Simulation summary

MACE-MPA-0 (machine-learned potential) gives tetragonal tungsten disilicide (-1% biaxial strain in the (001) plane) an energy relative to the unstrained cell of 5.791 meV/atom and a mean in-plane stress, positive in tension of -6.975 GPa.